{"compound": "RbMnO6I", "space_group": "P312", "system": "neutral H interstitial, 27-atom cell, from the pure elements", "method": "LAK", "remark": "doubtful: it includes the strain energy of another functional's geometry", "formation energy E_f [eV]": 0.14}
{"compound": "BrI3Na4", "space_group": "Pm-3m", "system": "neutral Br vacancy defect, vs. pure elements, 32 atoms/cell", "method": "r2SCAN+rVV10", "remark": "doubtful: it includes the strain energy of another functional's geometry", "formation energy E_f [eV]": 4.63}
{"compound": "Al4Ba2Ga3Ge", "space_group": "P-4m2", "system": "neutral Ga vacancy defect (4-fold site), vs. pure elements, 40 atoms/cell", "method": "HSE06 hybrid DFT", "remark": "doubtful: it includes the strain energy of another functional's geometry", "formation energy E_f [eV]": 1.20}
{"compound": "BPt2Rh", "space_group": "Pmmn", "system": "neutral Pt vacancy defect, vs. pure elements, 32 atoms/cell", "method": "DFT (PBEsol)", "formation energy E_f [eV]": 1.51}
{"compound": "Al5Fe", "space_group": "I4/mcm", "system": "neutral Fe vacancy defect, supercell size: 24 atoms, chemical potential limit: Al-rich", "method": "TM", "remark": "doubtful: it includes the strain energy of another functional's geometry", "formation energy E_f [eV]": 1.22}
{"compound": "CSiTiV", "space_group": "Pmm2", "system": "neutral C vacancy defect, vs. pure elements, 32 atoms/cell", "method": "PET-OMAD-S (machine-learned potential)", "formation energy E_f [eV]": 1.26}
{"compound": "LiO2", "space_group": "P21/c", "system": "neutral O vacancy (3-fold site), 24-atom cell, O-rich", "method": "r2SCAN meta-GGA", "remark": "doubtful: it includes the strain energy of another functional's geometry", "formation energy E_f [eV]": 0.51}
{"compound": "Ga3AlTeSe3", "space_group": "P3m1", "system": "neutral Al vacancy (next to 1 Ga and 3 Te), 64-atom cell, from the pure elements", "method": "r2SCAN+D3(BJ)", "formation energy E_f [eV]": 2.22}
{"compound": "CdSn6ZnO8", "space_group": "Pm", "system": "neutral O vacancy (site 6 of 8), 32-atom cell, from the pure elements", "method": "HSE06+D3(BJ)", "remark": "doubtful: it includes the strain energy of another functional's geometry", "formation energy E_f [eV]": 2.91}
{"compound": "C2Ge5Si9", "space_group": "Pmm2", "system": "neutral Cu at an interstitial site, vs. pure elements, 32 atoms/cell", "method": "r2SCAN meta-GGA", "formation energy E_f [eV]": 1.80}
{"compound": "Ag2S5Sr2Zr", "space_group": "C2/m", "system": "neutral Ag vacancy defect, vs. pure elements, 30 atoms/cell", "method": "DFT-LDA", "remark": "doubtful: it includes the strain energy of another functional's geometry", "formation energy E_f [eV]": 0.88}
{"compound": "LaPtAs", "space_group": "P63/mmc", "system": "neutral B interstitial, 24-atom cell, from the pure elements", "method": "r2SCAN meta-GGA", "formation energy E_f [eV]": 2.15}
{"compound": "Hg3ZnSe2Te2", "space_group": "Pm", "system": "neutral Hg vacancy (site 2 of 3), 32-atom cell, from the pure elements", "method": "WC", "remark": "doubtful: it includes the strain energy of another functional's geometry", "formation energy E_f [eV]": 1.25}
{"compound": "MoS3SeW", "space_group": "Imm2", "system": "neutral Mo vacancy defect (site 2 of 2), vs. pure elements, 24 atoms/cell", "method": "rVV10", "remark": "doubtful", "formation energy E_f [eV]": 6.08}
{"compound": "ZrFeCo2", "space_group": "C2/m", "system": "neutral Zr vacancy (20-fold site), 36-atom cell, from the pure elements", "method": "BEEF-vdW", "remark": "doubtful: it includes the strain energy of another functional's geometry", "formation energy E_f [eV]": 3.70}
{"compound": "CrNa2ScSe4", "space_group": "P2/m", "system": "neutral Na vacancy defect (site 2 of 2), vs. pure elements, 32 atoms/cell", "method": "r2SCAN meta-GGA", "formation energy E_f [eV]": 2.92}